{"compound": "non-crystalline Ge₁₈Si₆Te₇₆", "method": "r2SCAN+D3", "remark": "a learned potential made the glass", "formation energy [eV per atom]": 0.0642}
{"compound": "amorphous Si51.5Al40.5Y8 oxynitride with 22% N", "method": "r²SCAN", "remark": "a learned potential made the glass", "formation energy [eV per atom]": -2.60}
{"compound": "non-crystalline 68.3SiO₂-25.4Al₂O₃-6.3TiO₂ (mol%)", "method": "r²SCAN", "remark": "a learned potential made the glass", "formation energy [eV per atom]": -2.976}
{"compound": "non-crystalline 79SiO₂-21MgO (mol%)", "method": "r²SCAN", "remark": "a learned potential made the glass", "formation energy [eV per atom]": -2.892}
{"compound": "non-crystalline Si₀.₆Y₀.₃₄Ti₀.₀₆O₁.₁₅₆N₀.₄₄₉", "method": "r²SCAN", "remark": "a learned potential made the glass", "formation energy [eV per atom]": -2.667}
{"compound": "amorphous Si54Al24Ta22 oxynitride with 15% N", "method": "r²SCAN", "remark": "a learned potential made the glass", "formation energy [eV per atom]": -2.611}
{"compound": "non-crystalline Si₂₀Ge₁₅Te₆₅", "method": "r2SCAN+D3", "remark": "a learned potential made the glass", "formation energy [eV per atom]": 0.0340}
{"compound": "non-crystalline Ge₂₅As₉Se₆₆", "method": "r2SCAN+D3", "remark": "a learned potential made the glass", "formation energy [eV per atom]": -0.148}
{"compound": "non-crystalline Ge₂₁.₅As₁₄S₆₄.₅", "method": "r2SCAN+D3", "remark": "a learned potential made the glass", "formation energy [eV per atom]": -0.206}
{"compound": "non-crystalline Ta₀.₄Si₀.₃₅Y₀.₂₅O₁.₀₃₈N₀.₆₉₂", "method": "r²SCAN", "remark": "a learned potential made the glass", "formation energy [eV per atom]": -2.323}
{"compound": "non-crystalline Ge₄₀Sb₁₅S₄₅", "method": "r2SCAN+D3", "remark": "a learned potential made the glass", "formation energy [eV per atom]": -0.132}
{"compound": "non-crystalline La₀.₅Si₀.₃₇Ta₀.₁₃O₁.₃₂N₀.₃₃", "method": "r²SCAN", "remark": "a learned potential made the glass", "formation energy [eV per atom]": -2.943}
{"compound": "amorphous Si64Ta36 oxide", "method": "r²SCAN", "remark": "a learned potential made the glass", "formation energy [eV per atom]": -2.923}
{"compound": "non-crystalline 43.5La₂O₃-30.4Al₂O₃-26.1SiO₂ (mol%)", "method": "r²SCAN", "remark": "a learned potential made the glass", "formation energy [eV per atom]": -3.408}
{"compound": "non-crystalline 61.6SiO₂-28Al₂O₃-10.4Y₂O₃ (mol%)", "method": "r²SCAN", "remark": "a learned potential made the glass", "formation energy [eV per atom]": -3.12}
{"compound": "non-crystalline As₂₄Ge₂₂Ga₁₁.₅S₄₂.₅", "method": "r2SCAN+D3", "remark": "a learned potential made the glass", "formation energy [eV per atom]": -0.236}